| Formula | Symmetry | System | Theory | Remark | Result |
|---|---|---|---|---|---|
| (111) MnPt7 surface | Fm-3m, No. 225 | outermost layer MnPt3, subsurface 4 Pt and, on the other side, outermost layer 4 Pt, subsurface MnPt3 | r²SCAN | - | average surface energy 1.68 J m-2; mean direction-averaged surface stress (tensile positive) 4.6 N/m |
| ordered In0.5Al0.5N | Pna21, No. 33 | oxygen-on-nitrogen substitution, Wyck. 4a, frac. coords. 0.06 0.6 0.35 | HSE | - | (+/0) charge transition level above the VBM 2.75 eV; (+/0) charge transition level below the CBM 0.03 eV |
| (010) La3SbO3 surface | C2/m, No. 12 | outermost layer La3SbO3, subsurface La3SbO3, from the bulk band edges | HSE | - | ionisation energy 2.70 eV |
| Ca3MgO4 | Cmmm, No. 65 | lithium-on-magnesium substitution, Δμ at the growth limit of lowest defect ΔHf | r²SCAN with HSE06 band edges | further charges may be stable | energy of formation for net charge +1 with the electron chemical potential at the VBM 1.39 eV; energy of formation for net charge 0 with the electron chemical potential at the VBM 1.06 eV; energy of formation for net charge -1 with the electron chemical potential at the VBM 1.87 eV |
| InGaS3 | Cmc21, No. 36 | - | r²SCAN+rVV10 | - | cell volume per atom 22.3 A^3/atom |
| (010) Sr2PtHfO6 surface | P21/c, No. 14 | outermost layer 2 O, subsurface Sr2PtHfO2 | r²SCAN | - | height of occupied surface states above the valence-band maximum (VBM) 0.34 eV; depth of empty surface states below the conduction band minimum 1.13 eV; scalar surface stress ½ Tr f (positive if tensile) 0.5 N/m |
| bixbyite scandium oxide | - | migration of the carbon interstitial, net charge +4 | r²SCAN | - | 3D migration barrier 1.92 eV |
| FeV2Se4 | Cm | (20-1) surface, ending in Se over Se and Fe, from the bulk band edges | HSE | - | electron affinity χ 5.38 eV |
| (001) BiCuMgS3 surface | P21/m, No. 11 | outermost layer S, subsurface S and Mg | r²SCAN | - | specific surface energy 0.34 J m-2 |
| Mn0.75Co0.25B | Pnma, No. 62 | random substitutional alloy | r²SCAN | - | mixing energy 34.2 meV per atom; solid-solution interaction parameter W 0.364 eV per shared site; total spin moment per atom 0.86 μB per atom; density 6.78 g cm⁻³; volume in excess of the Vegard's law prediction 0.5 % |
| Ag3BiO3 | I41 | Ag vacancy, site 8b at 0.03 0.59 0.12 | r²SCAN with HSE06 band edges | further charges may be stable | N_unpaired (q = 0) 1; N_unpaired (q = -1) 0.00 |
| gallium phosphide | - | migration of the potassium interstitial, singly positive | RPA+ on HSE06's orbitals | - | 3D migration barrier 1.23 eV |
| CdGa4Sb4Se | R3m, No. 160 | magnesium-on-gallium substitution, lattice site 3a (0 0 0.4), growth environment most favourable for its incorporation | r²SCAN+rVV10 with HSE06 band edges | - | defect formation energy at mid-gap 0.77 eV |
| CaCuAs | P63/mmc, No. 194 | interstitial calcium | r²SCAN with HSE06 band edges | further charges may be stable | N_unpaired (q = +2) 0.00; N_unpaired (q = +1) 1; N_unpaired (q = 0) 0.00 |
| AcVGe3 | P63/mmc, No. 194 | - | r²SCAN | - | smallest germanium–germanium separation d_min 2.60 Å; shortest V–Ge distance 2.63 Å; shortest Ac–Ge distance 3.20 Å |
| α-Si3N4 | P31c | As on N's site, site 6c at 0.0 0.69 0.04 | r²SCAN with HSE06 band edges | further charges may be stable | 300 K emission peak width (FWHM) for capture of a CBM electron by the +1 charge state 0.61 eV |